Crystal & Space group & Case & Theory & Remark & Result \\
\hline
MgIr2Sn2 & - & (10-10) thin film, film thickness ~12 Å, plane indexed on the ordered lattice, Ru replacing the outermost Ir atoms & PBEsol+DMFT & - & maximum long-time d-shell magnetic moment in the paramagnetic phase 0.287 Bohr magnetons; maximum instantaneous local moment of a d shell 1.456 Bohr magnetons; quasi-particle mass in units of the bare band mass 1.181 \\
chalcopyrite copper gallium diselenide & - & (1 1 0) surface plane, thickness t = 7.9 Å & rSCAN & doubtful: it includes the strain energy of another functional's geometry & surface energy 0.43 J m⁻² \\
ordered AlP0.6Sb0.4 & Imm2, orthorhombic & - & PET-OMAD-S (machine-learned potential) & - & ΔHf -0.35 eV atom⁻¹ \\
Y2NBr3 & C2/m, monoclinic & - & DFT-r2SCAN & - & atomic volume 26.8 Å^3/atom \\